## Ni1 S4 Ta2 (No. 164)
r2SCAN+rVV10 results
Ni-site μ_spin magnitude (incl. SOC): 0.88 μB

## Ca2 N1 Pt1 Rh1 (No. 123)
DFT-r2SCAN results
optical absorption per unit volume of a small spherical particle in water between 400 and 700 nm: 27 μm²/μm³
optical absorption per unit volume of a small spherical particle in water between 700 and 1350 nm: 5.1 μm²/μm³

## Ba7RhAu4 (Cm)
DFT-r2SCAN results
minimum Ba–Rh interatomic distance: 2.97 Å
minimum Ba–Au interatomic distance: 3.23 Å

## Mo8 Ta1 V2 (No. 12)
DFT-r2SCAN results
reflectance at 450 nm: 58 %
reflectance at 550 nm: 58 %
reflectance at 633 nm: 60 %
reflectance at 650 nm: 61 %